First-principles data

CsLiZnSe$_2$ (No. 119) was studied in r2SCAN+D3(BJ), where its average electron effective mass equals 0.23 m_e. Within r2SCAN meta-GGA, Ca$_2$InIO$_6$ (No. 146) (remark: doubtful) is found to have an average electron effective mass of 1.21 m_e. Cu$_6$SnWSeS$_7$ (No. 160) was studied in r2SCAN meta-GGA, where its average electron effective mass equals 0.19 m_e. Mg2CdZnO4 (P-42m) was studied in r2SCAN+D3(BJ)-ATM, where its average electron effective mass equals 0.27 m_e. AgGaSTe (No. 24) was studied in rev-vdW-DF2, where its average electron effective mass equals 0.07 m_e. Mg$_5$ZnS$_2$Se$_2$Te$_2$ (No. 1) was studied in DFT (PBEsol), where its average electron effective mass equals 0.19 m_e. Within optB86b-vdW, Cd$_4$PbS$_4$Se (No. 160) is found to have an average electron effective mass of 0.21 m_e. La3YIn4O12 (Pm) was studied in HSE06 hybrid DFT, where its average electron effective mass equals 0.41 m_e.